First-principles data

With PBE+D3(BJ), we obtain for MoReS3Se in P3m1 (+3.6% biaxial strain in the (0001) plane, other dimensions held) an average distance from each atom to its closest neighbor of 2.431 Å, a shortest S–neighbor distance in the first coordination shell of 2.381 Å and a maximum distance from S to its first-shell neighbors of 2.432 Å.